Computed values

When a substitutional zinc impurity at the iron site (Zn_Fe) in FePt2Ni (space group P4mm, tetragonal) (1 of 8 replaced) is calculated with r2SCAN, the change in volume per atom is 0.150 %.

When a substitutional chlorine impurity at the oxygen site (Cl_O) (site 1 of 4) in Rb2Se2O7 (space group C2/c, monoclinic) (1 of 28 replaced) is calculated with HSE06, the change in volume per atom is 7.225 %.

When Se substituting for Cl in CsYSnCl6 (space group P312) (2.78% Se) is calculated with r2SCAN (remark: doubtful: the cells may differ in a second way, such as a distortion that only some of them made, so their differences needn't come from the stated change), the change in volume per atom is -5.172 %.

We ran r2SCAN on a substitutional germanium impurity at the zinc site (Ge_Zn) in ZnN6 (space group P1, triclinic) (1 of 4 replaced) and found that its change in volume per atom is 7.298 %.

When a substitutional vanadium impurity at the copper site in copper(II) metasilicate (space group Pmma, orthorhombic) (doped with 25% vanadium) is calculated with r2SCAN+D3(BJ) (remark: not the ground state; doubtful), the change in volume per atom is 1.847 %.

We ran r2SCAN on Sn substituting for Ga (site 3 of 3) in Ca2Cu3ZnGa4 (space group P-4m2) (1 in 16) and found that its change in volume per atom is 1.291 %.

When a substitutional platinum impurity at the silicon site (Pt_Si) in yttrium disilicide (space group P6/mmm, hexagonal) (1 of 16 replaced) is calculated with r2SCAN (remark: doubtful: the k-mesh, or the interpolation on it, may be too coarse), the change in volume per atom is -0.307 %.

When a substitutional cobalt impurity at the germanium site (Co_Ge) in cristobalite-type germanium oxide (space group P41212, tetragonal) (1 of 8 replaced) is calculated with r2SCAN (remark: doubtful), the change in volume per atom is 1.555 %.

When Ni substituting for In (6-fold site) in Pd2In3 (space group P-3m1) (1 in 18) is calculated with r2SCAN, the change in volume per atom is -1.413 %.

When a substitutional magnesium atom (Mg_Cr) (12-fold site) in A15 chromium metal (doped with 12.5% magnesium) is calculated with r2SCAN (remark: doubtful), the change in volume per atom is 6.298 %.